DFT results

Cs4Hg2TeS3 (space group No. 6)
functional: PBEsol
remark: doubtful
directionally averaged hole effective mass (harmonic mean): 1.254 m0

InAl2GaAsPSb2 (space group No. 8)
functional: PBE+D3
directionally averaged hole effective mass (harmonic mean): 0.116 m0

MoTeSe, ultrathin sheet
functional: PBEsol
directionally averaged hole effective mass (harmonic mean): 0.683 m0

ordered Cs0.75K0.25Cl (space group No. 221)
functional: rSCAN
remark: doubtful
directionally averaged hole effective mass (harmonic mean): 1.959 m0

Al4AsP3 (space group P-43m)
functional: PBE
directionally averaged hole effective mass (harmonic mean): 0.313 m0
VRH shear modulus G: 45.24 GPa
isotropic Young's modulus in the Voigt–Reuss–Hill (VRH) scheme: 113.9 GPa
Γ-point frequency of the computational cell's topmost phonon branch: 414.5 cm⁻¹
mixing energy relative to AlAs and AlP in the F-43m structure: 6.193 meV per atom
νH: 0.259

CdI2-type MgI2 (space group P-3m1), sheet, 2 layers
functional: LDA (VWN)
directionally averaged hole effective mass (harmonic mean): 0.674 m0

ZrSnSi2O8 (space group No. 1)
functional: PBE
remark: doubtful
directionally averaged hole effective mass (harmonic mean): 3.284 m0

NaInS2 (space group R-3m)
functional: PBEsol
remark: doubtful
directionally averaged hole effective mass (harmonic mean): 0.748 m0

MgSn5O6 (space group No. 25), ultrathin sheet, 1 layer
functional: rVV10
remark: doubtful: it relaxed to a cell whose proportions differ from the given one's by over 8%
directionally averaged hole effective mass (harmonic mean): 5.661 m0

TiSnSe4O12 (space group No. 2)
functional: PBE
directionally averaged hole effective mass (harmonic mean): 2.346 m0

CsKRb2I2Br2 (space group No. 119)
functional: PBE
remark: doubtful
directionally averaged hole effective mass (harmonic mean): 1.171 m0

GeBiSbTe4 (space group No. 160), ultrathin sheet, 1 layer
functional: rev-vdW-DF2
directionally averaged hole effective mass (harmonic mean): 0.398 m0

BaCa3Zr4O12 (space group No. 111)
functional: LDA
directionally averaged hole effective mass (harmonic mean): 0.938 m0

TiGe2O6 (space group C2)
functional: PBEsol
remark: doubtful
directionally averaged hole effective mass (harmonic mean): 4.059 m0

PbSeO3 (space group P21/m), sheet, 2 layers
functional: r2SCAN+rVV10
remark: doubtful
directionally averaged hole effective mass (harmonic mean): 2.862 m0

RbK3Se2Br12 (space group No. 115)
functional: PBEsol+D3(BJ)
remark: doubtful
directionally averaged hole effective mass (harmonic mean): 1.159 m0

WMoSe4 (space group Pmmn), sheet, 2 layers
functional: PBE+D3(BJ)
directionally averaged hole effective mass (harmonic mean): 1.260 m0

LaY3Zr4O14 (space group No. 166)
functional: PBE
remark: doubtful
directionally averaged hole effective mass (harmonic mean): 0.925 m0

SnBiSbTe4 (space group No. 12)
functional: rVV10
remark: doubtful: the gap is so narrow that the bands may be inverted
directionally averaged hole effective mass (harmonic mean): 0.081 m0

Ga2TeSe (space group P63mc), sheet, 2 layers
functional: PBE+D3(BJ)
directionally averaged hole effective mass (harmonic mean): 0.214 m0

CaMgCdS3 (space group No. 189)
functional: PBE
directionally averaged hole effective mass (harmonic mean): 0.698 m0

ordered W0.5Mo0.5O3 (space group No. 31)
functional: rev-vdW-DF2
directionally averaged hole effective mass (harmonic mean): 1.815 m0

TlGeF3 (space group No. 11)
functional: rev-vdW-DF2
directionally averaged hole effective mass (harmonic mean): 1.280 m0

sulvanite Cu3NbSe4 (space group P-43m)
functional: PBEsol
directionally averaged hole effective mass (harmonic mean): 0.581 m0

ordered SnS0.5Se1.5 (space group No. 6), ultrathin sheet, 2 layers
functional: rev-vdW-DF2
directionally averaged hole effective mass (harmonic mean): 0.417 m0

orthorhombic germanium monoselenide
functional: LDA
remark: doubtful
directionally averaged hole effective mass (harmonic mean): 0.250 m0

Al2InF9 (space group No. 164)
functional: WC
remark: doubtful
directionally averaged hole effective mass (harmonic mean): 2.598 m0

In2Ga3AlP6 (space group No. 5)
functional: LDA
directionally averaged hole effective mass (harmonic mean): 0.204 m0

ordered Na0.25Li0.75H (space group No. 221)
functional: r²SCAN
remark: doubtful
directionally averaged hole effective mass (harmonic mean): 0.726 m0

Na2Bi2S3Te (space group No. 8)
functional: LDA
directionally averaged hole effective mass (harmonic mean): 0.660 m0

Sc3InGa2N6 (space group No. 10)
functional: r²SCAN
directionally averaged hole effective mass (harmonic mean): 0.601 m0

ZnCd3TeSe3 (space group No. 160)
functional: PBEsol
directionally averaged hole effective mass (harmonic mean): 0.164 m0
mixing energy relative to ZnCd3Te4 and ZnCd3Se4 in the P-43m structure: 12.55 meV per atom